Calculated properties

triclinic P4Ru, neutral P monovacancy (VP) (site 2 of 6), 30 atoms per supercell by DFT-PBEsol (remark: doubtful: the moment doesn't fit the electron count, so bands are partly filled on this k-mesh) → cell spin magnetic moment 0.671 μ_B, maximum site-projected spin moment 0.074 μ_B
hexagonal GeO2, (0001) slab, 9.6 Å thick film by DFT-PBE → surface energy 0.50 J m⁻²
polar orthorhombic HfO2 (space group Pca2_1, no. 29), (100) slab, 10.5 Å thick film by DFT (LDA) → electron affinity χ 3.33 eV; vs experiment: HfO2 (phase not stated): electron affinity = 2.5 eV
monoclinic Cl2Se16Sn9 (space group C2/m, no. 12), near configuration by PBE+D3 (remark: doubtful: it includes the strain energy of another functional's geometry) → pairwise interaction energy ΔE_int (positive = repulsive) 0.048 eV
rocksalt PbSe (space group Fm-3m, no. 225), (001) slab, 15.4 Å thick film by revPBE → computed direct gap Eg,dir 0.806 eV; vs experiment: bulk PbSe (rocksalt, Fm-3m): smallest direct gap = 0.29 eV (300 K, direct)
MgZnSe2 (space group P3m1), (11-20) surface, 10.4 Å film by PBE0@PBE → computed Eg 3.96 eV
γ-CuTi, (100) slab, 9.4 Å thick film by DFT-PBEsol → surface energy 2.54 J m⁻²
ZrPtGe (space group F-43m), Ti substituting for Zr, 1 in 8 by r2SCAN+rVV10 → computed maximum gap around the Fermi energy 1.377 eV, computed gap between the highest occupied and lowest unoccupied levels 1.377 eV
Ag2Ga2SeS3 (space group C2) by DFT (LDA) → atomic volume 21.2 Å^3/atom
SnGeSe2 (space group P21/m), sheet, 4 layers by HSE06@PBE → ionization energy 4.90 eV
rhombohedral HfN4Si2 (space group R3m, no. 160) by DFT-PBEsol → unit-cell edge length a 5.740 angstrom, c 14.95 angstrom, theoretical density 6.787 g/cc, average nearest-neighbor distance ⟨dNN⟩ 1.865 angstrom, mean Hf–neighbor distance (4 nearest neighbors) 2.071 angstrom
ferroelectric LiNbO3, (11-20) slab, 10.4 Å thick film by DFT-PBE → electron affinity χ 3.53 eV; vs experiment: LiNbO3 (R3c): electron affinity = 1.5 eV
tetragonal Bi2GaIn (space group P-4m2, no. 115), (001) slab, 4.8 Å thick film by WC (remark: doubtful: it includes the strain energy of another functional's geometry) → surface energy 0.35 J m⁻²
hexagonal BaSn5 (space group P6/mmm, no. 191), (11-20) slab, 8.0 Å thick film by DFT-PBEsol → E_vac − EF 3.73 eV
tetragonal FeNO2Sr (space group P4/mmm, no. 123), C-on-N substitution (CN), 25% C doping by DFT-PBE → electronic DOS in a window of about ±0.4 eV centered on the Fermi energy 0.488 states/eV per atom, spin polarisation in the vicinity of the Fermi level -14.16 %, cell spin magnetic moment 8.403 μ_B, maximum site-projected spin moment 2.160 μ_B
rhombohedral SSeZn2 (space group R3m, no. 160), (11-20) slab, 5.9 Å thick film by DFT-PBE → average nearest-neighbor distance ⟨dNN⟩ 2.335 angstrom, film thickness measured between the outermost atomic centers 4.374 angstrom, shortest interatomic distance d_min 2.277 angstrom
rhombohedral As2Ga5P3 (space group R3m, no. 160) by PET-MAD-S 1.6 (machine-learned potential) → isotropic shear modulus μ (Hill approximation) 45.44 GPa, Hill Young's modulus EH 112.5 GPa, elastic tensor component C11 140.4 GPa, elastic tensor component C12 41.34 GPa, elastic tensor component C13 32.37 GPa, elastic tensor component C33 150.6 GPa
monoclinic Mg5O7Zn2 (space group C2/m, no. 12), (001) slab, 13.2 Å thick film by DFT-r2SCAN → electron affinity χ 2.11 eV
MgZn2O3 (space group P3m1), Ga substituting for Zn (site 3 of 4), 1 in 12 by DFT-PBE → unit-cell edge length a 3.299 angstrom, c 15.79 angstrom, mean dopant-site bond length (CN = 4) 1.916 angstrom, atomic volume change ΔΩ/Ω0 0.603 %
orthorhombic MoP2Ti (space group Imm2, no. 44), (010) slab, 6.6 Å thick film by DFT (LDA) (remark: doubtful: the average over energy may be far from the value at the Fermi level itself, and can even change the other way) → electronic DOS in a window of about ±0.2 eV centered on the Fermi energy 0.771 states/eV per atom
monoclinic Cd2Te3Zn (space group C2, no. 5) by WC → harmonic mean of the directional hole effective masses 0.173 m_e
hexagonal Mo2NbSe8W (space group P-6m2, no. 187), S-on-Se substitution (SSe) (site 4 of 4), 1 out of 24 by GFN1-xTB (tight binding) (remark: doubtful: it relaxed to a cell whose proportions differ from the given one's by over 8%) → electronic DOS in a window of about ±0.4 eV centered on the Fermi energy 0.338 states/eV per atom
B3 MgSe, (110) slab, 6.3 Å thick film by PBEsol+D3 → ionization energy 6.04 eV
monoclinic As2Ga3InSb2 (space group Cm, no. 8) by DFT-PBEsol → formation energy -0.17 eV per atom
orthorhombic Ge4Si5Sn (space group Imm2, no. 44) by PET-OMAD-S (machine-learned potential) → formation energy 0.05 eV per atom
α-INZr (space group Pmmn, no. 59), isolated sheet, layer number N = 1 by PBE+D3(BJ) → electron affinity χ 4.50 eV
monoclinic CGe5Si5Sn (space group Cm, no. 8) by PET-OMat-S (machine-learned potential) → atomic volume 20.7 Å^3/atom
hexagonal In2Mg3Zn (space group P-62m, no. 189), neutral H interstitial defect (H_{i}), 36-atom supercell, referenced to the pure elements by DFT-PBEsol (remark: doubtful: it includes the strain energy of another functional's geometry) → E_f 0.14 eV
rhombohedral In2SSe (space group R3m, no. 160), As-on-S substitution (AsS) (site 1 of 2), 1 out of 8 by r2SCAN+D3(BJ) → substitution energy E_sub 1.95 eV
Sb2S3 (space group R-3m), sheet, 1 layer by r2SCAN+D4 → computed direct gap Eg,dir 1.151 eV; vs experiment: bulk Sb2S3 (Pnma): smallest direct gap = 1.72 eV (single crystal, direct, optical absorption)
hexagonal MgNa2Sn (space group P6_3/mmc, no. 194), neutral Mg monovacancy (VMg), 32-atom supercell at +1.5% (0001) epitaxial strain by revPBE (remark: doubtful) → cell spin magnetic moment 0.017 μ_B
orthorhombic GeSiW (space group Cmcm, no. 63), (001) slab, 6.9 Å thick film by PET-OMat-S (machine-learned potential) → surface energy 1.70 J m⁻²